Simulation summary

## alpha-TiAu, point defect Ag_Ti, 1 of 16 replaced
DFT-PBEsol results
near-Fermi-level density of states (DOS, window half-width ≈ 0.4 eV): 0.718 states/eV per atom